crystal; case; method; remark; result
a-In–Ga–Zn–O with cation ratio In:Ga:Zn = 2:3:1; "Ga atom (bonded to 4 O; 3.48 Å from the defect) at an O vacancy holding two H (charge 0; as two H on metals; the missing O was bonded to 2 In and 2 Ga; nearest metals Ga at 2.2 Å, In at 2.3 Å, In at 2.4 Å, Ga at 2.5 Å and In at 3.4 Å)"; LAK on r2SCAN geometries; "such values missed their lab check; a learned potential made the glass"; ⁷¹Ga quadrupole coupling C_Q (eQV_zz/h) -8.0 MHz
a-In–Ga–Zn–O with cation ratio In:Ga:Zn = 2:1:3; "Ga atom (bonded to 4 O; 2.67 Å from the defect) at interstitial H (charge -1; as a hydroxyl; nearest metals Zn at 2.5 Å, Zn at 2.5 Å, In at 2.7 Å, Ga at 2.7 Å and Zn at 3.2 Å)"; DFT-r2SCAN; "such values missed their lab check; a learned potential made the glass; it may ionize in a larger cell; metals trap two of the electrons, and in HSE06 such forms are almost never as stable as charge +1"; "⁷¹Ga quadrupole coupling C_Q (eQV_zz/h) -23.7 MHz; quadrupole asymmetry parameter η 0.77"
a-GaZnO (Ga:Zn = 1:1); "Ga atom (bonded to 4 O; 3.59 Å from the defect) at an O vacancy (charge 0; the missing O was bonded to 2 Ga and 1 Zn; nearest metals Ga at 1.7 Å, Zn at 1.9 Å, Ga at 2.9 Å, Ga at 3.0 Å and Ga at 3.6 Å)"; LAK on r2SCAN geometries; "such values missed their lab check; a learned potential made the glass; includes a lasting rearrangement of the glass"; ⁷¹Ga quadrupole coupling C_Q (eQV_zz/h) -18.9 MHz
a-GaZnO (Ga:Zn = 1:2); Ga atom (bonded to 4 O at 1.83 to 1.88 Å) (the lower in coupling of 2 such), quenched structure 6, no defects; DFT-r2SCAN; "such values missed their lab check; a learned potential made the glass"; "⁷¹Ga quadrupole coupling C_Q (eQV_zz/h) -12.5 MHz; quadrupole asymmetry parameter η 0.42"
a-GaZnO (Ga:Zn = 5:1); "Ga atom (bonded to 5 O; 3.53 Å from the defect) at an O vacancy holding two H (charge +2; as one H on metal and a hydroxyl; the missing O was bonded to 3 Ga; nearest metals Ga at 1.8 Å, Ga at 2.0 Å, Ga at 2.2 Å, Ga at 3.1 Å and Zn at 3.6 Å)"; HSE06 on r2SCAN geometries; "such values missed their lab check; a learned potential made the glass"; ⁷¹Ga quadrupole coupling C_Q (eQV_zz/h) 11.9 MHz
a-InGaO (In:Ga = 1:2); "Ga atom (bonded to 5 O; 3.22 Å from the defect) at an O vacancy holding one H (charge -1; as H on metal; the missing O was bonded to 1 In and 2 Ga; nearest metals Ga at 1.7 Å, Ga at 1.9 Å, In at 2.2 Å, In at 3.2 Å and Ga at 3.5 Å)"; HSE06 on r2SCAN geometries; "such values missed their lab check; a learned potential made the glass; the structure isn't a minimum in HSE06; metals trap two of the electrons, and in HSE06 such forms are almost never as stable as charge +1"; ⁷¹Ga quadrupole coupling C_Q (eQV_zz/h) 17.8 MHz
a-In–Ga–Zn–O with cation ratio In:Ga:Zn = 1:3:2; "Ga atom (bonded to 4 O; 3.12 Å from the defect) at interstitial H (charge -1; as a hydroxyl; nearest metals Zn at 2.6 Å, Zn at 2.7 Å, Ga at 2.7 Å, In at 2.8 Å and Ga at 2.9 Å)"; LAK on r2SCAN geometries; "such values missed their lab check; a learned potential made the glass; metals trap two of the electrons, and in HSE06 such forms are almost never as stable as charge +1"; ⁷¹Ga quadrupole coupling C_Q (eQV_zz/h) -17.8 MHz
amorphous In-Ga-Zn oxide (In:Ga:Zn = 3:2:1); Ga atom (bonded to 4 O at 1.84 to 1.89 Å), defect-free, quenched sample 5; DFT-r2SCAN; "such values missed their lab check; a learned potential made the glass"; "⁷¹Ga quadrupole coupling C_Q (eQV_zz/h) 7.2 MHz; quadrupole asymmetry parameter η 0.65"